First-principles data

Calculations on InN in F-43m with PET-OMat-S (machine-learned potential) yield an energy relative to the wurtzite structure of 4.96 meV/atom.
Calculations on gallium mononitride in P6_3/mmc with PBE+D3(BJ) (remark: doubtful: it includes the strain energy of another functional's geometry) yield an energy relative to the wurtzite structure of 565.8 meV/atom.
With PBE+D3(BJ), we obtain for CdS in P-6m2 an energy relative to the wurtzite structure of 268.8 meV/atom.
With PBE+D3, we obtain for BCT-zinc monoxide an energy relative to the wurtzite structure of 29.71 meV/atom.
With PBEsol, we obtain for cubic boron nitride an energy relative to the wurtzite structure of -17.11 meV/atom.
With SevenNet-0+D3(BJ) (machine-learned potential), we obtain for B1 aluminium nitride an energy relative to the wurtzite structure of 93.06 meV/atom.
Calculations on zinc-blende GaP in F-43m with GFN1-xTB (tight binding) yield an energy relative to the wurtzite structure of -7.45 meV/atom.
Calculations on aluminum monophosphide in P-6m2 with MACE-MPA-0 (machine-learned potential) yield an energy relative to the wurtzite structure of 465.1 meV/atom.